Calculated properties

With optB88-vdW//r2SCAN+rVV10, we obtain for octylphosphonic acid adsorbed on clean Cu(111) (A = 1.48 nm² per cell) (remark: not checked against measurements; crowded by its periodic images) a molecular adsorption energy (negative if bound) of -1.69 eV.